DFT results

At the DFT-HSE06 level, Mg₃ScAlSiO₈ [Cm] shows a density of 3.450 g/cm³, a mean distance to the nearest neighbour of 1.864 Å, a lattice constant a of 16.70 Å, a lattice constant b of 3.126 Å, a lattice constant c of 5.581 Å and a β of the conventional cell of 96.06 °.

According to DFT (LDA), a U₂Ni₃Al(10-10) slab [P6₃/mmc] (slab thickness = 4.5 Å) has a density of states within about 0.2 eV of the Fermi level of 2.276 states/eV per atom, a spin polarisation near the Fermi level of 34.41 % and a largest spin moment on one atom of 1.492 μB.

At the r²SCAN+D3(BJ) level, BeZnS₂ [I-42d] shows a mean electron effective mass of 0.39 electron masses.

At the DFT-HSE06 level, an α-cristobalite silica(001) slab (slab thickness = 12.3 Å) shows an ionization potential of 9.26 eV. As measured, SiO2 (amorphous) has an ionisation energy of 9.4 eV.